DFT results

Calculations on an In substitutional on Ga (site 1 of 2) in tetragonal Al2As3Ga4P3 (space group P-4m2, No. 115) (1 in 16) with HSE06 yield a computed widest DOS gap near the Fermi level E_F of 1.876 eV and a computed energy gap between occupied and unoccupied states of 1.876 eV.